DFT results

SevenNet-l3i5 (machine-learned potential) predicts that a Rh dopant on a Cu site in Au3Cu in Pm-3m, cubic (1 in 8) has a substitution energy E_sub of 0.71 eV.